Simulation summary

| Formula | Space group | Case | Functional | Density of states within about 0.2 eV of the Fermi energy [states/eV per atom] |
|---|---|---|---|---|
| rock-salt HfN | Fm-3m | (001) surface, 11.2 Å film | PBEsol | 0.320 |
| HfTiN | Pmn21 | (100) surface, 7.8 Å film | PBE | 0.809 |